Compound  Symmetry  Theory  Bulk modulus [GPa]
CuV(PO<sub>4</sub>)<sub>2</sub>  #2  r2SCAN+U  80
Mg<sub>2</sub>CoNb<sub>2</sub>O<sub>8</sub>  #15  r2SCAN+U  153
CrThN<sub>2</sub>  #59  r²SCAN  188
Cu2MgSiSe2S2  Pmn21  r2SCAN+rVV10  75
Ba3GeO4  Pnma  r²SCAN  68
NiAu<sub>2</sub>GeO<sub>4</sub>  #13  r2SCAN+U  173
Y<sub>3</sub>Co<sub>4</sub>  #71  r²SCAN  85
MgAl2S4  Fd-3m  r²SCAN  87